DFT results

DD-PBE0 on HSE06 geometries run on monoclinic hafnium oxide, defect pair of a silicon-on-hafnium substitution and an aluminum-on-hafnium substitution, charge 0, spin 1/2, about C1 symmetry, nucleus: Hf with 7 O at 2.02 to 2.29 Å, 2.15 Å from the atom with the most spin (remark: a lower, rearranged state exists) finished: net spin on the atom (in its Voronoi cell) = -0.003 electrons